C₄H₄N₆S₂ (C2/c), at 4 GPa | HLE16 (remark: doubtful) | harmonic mean of the directional hole effective masses 3.370 m_0
Hf3SnS7Se (P3m1) | LDA | harmonic mean of the directional hole effective masses 0.267 m_0
Sc₄Ta₃NbO₁₆ (C2) | PBEsol | harmonic mean of the directional hole effective masses 2.341 m_0
Ba₂Y₂O₅ (P4/mmm) | r²SCAN (remark: doubtful) | harmonic mean of the directional hole effective masses 1.306 m_0
C8H22N2O20 (P-1), at 4.5 GPa | rev-vdW-DF2 (remark: doubtful) | harmonic mean of the directional hole effective masses 2.462 m_0
GaSF (P3m1), at 2 GPa | AK13 | harmonic mean of the directional hole effective masses 2.202 m_0
Sb₄TeSe₃Cl₄ (P3m1), -2.4% (0001) biaxial strain | BEEF-vdW | harmonic mean of the directional hole effective masses 1.157 m_0 | strain energy 5.500 meV/atom | average in-plane normal stress (+ tensile, − compressive) -1.202 GPa
Sc4In3N7 (I4/mmm), +1% biaxial strain in the (001) plane | r²SCAN | harmonic mean of the directional hole effective masses 0.521 m_0 | strain energy 2.344 meV/atom | average in-plane normal stress (+ tensile, − compressive) 3.419 GPa
Ag₂HgSiS₄ (Pmn2₁) | SCAN | harmonic mean of the directional hole effective masses 0.897 m_0
C₄Cl₃CoO₄Si (R3), at 1.5 GPa | LDA (remark: doubtful) | harmonic mean of the directional hole effective masses 8.225 m_0
C₈H₆N₂O₂S₄ (P1̄) | optB86b-vdW | harmonic mean of the directional hole effective masses 0.955 m_0
spinel ZnGa2O4 (Fd-3m), +0.8% uniaxial strain along [001] | r²SCAN (remark: doubtful) | harmonic mean of the directional hole effective masses 1.598 m_0
arsenic pentachloride (P2₁/c), fixed SbCl₅ cell | optPBE-vdW (remark: doubtful) | harmonic mean of the directional hole effective masses 4.878 m_0
AlGaP₂Te₄Se₄ (P1), +1% [100] uniaxial strain, lateral dimensions fixed | r²SCAN | harmonic mean of the directional hole effective masses 0.728 m_0 | strain energy 0.525 meV/atom | uniaxial normal stress (compression negative) 0.533 GPa
OF2 (Pnma), at 8 GPa | LDA (remark: doubtful) | harmonic mean of the directional hole effective masses 3.083 m_0
Al₆MoO₁₂ (R3̄) | PBEsol (remark: doubtful) | harmonic mean of the directional hole effective masses 0.993 m_0
CaSbS₃ (R3̄) | N12 | harmonic mean of the directional hole effective masses 2.005 m_0
YBiO₄ (I4₁/amd), -2.4% (001) biaxial strain | r²SCAN | harmonic mean of the directional hole effective masses 0.777 m_0 | average in-plane normal stress (+ tensile, − compressive) -5.052 GPa
C₁₂H₁₄Cl₄N₄O₂Pt (P1̄), at 3 GPa | rVV10 (remark: doubtful) | harmonic mean of the directional hole effective masses 3.981 m_0
arsenic triselenide (C2/m), at 1.5 GPa | rev-vdW-DF2 | harmonic mean of the directional hole effective masses 0.204 m_0
CaIrO3-type alumina (Cmcm), at 1.5 GPa | r²SCAN | harmonic mean of the directional hole effective masses 1.048 m_0
beryllium diphosphide (P2₁/c), at 5 GPa | mBJ | harmonic mean of the directional hole effective masses 0.488 m_0
chalcopyrite zinc silicon phosphide (I4̄2d), -2.4% biaxial strain in (110), no Poisson relaxation | N12 | harmonic mean of the directional hole effective masses 0.306 m_0 | strain energy 17.17 meV/atom | average in-plane normal stress (+ tensile, − compressive) -6.314 GPa; vs measured: unstrained ZnSiP2 (I-42d): hole mass = 0.4 m_e (300 K, Hall effect)
BaPdO₃ (P6₃/mmc) | r²SCAN | harmonic mean of the directional hole effective masses 2.927 m_0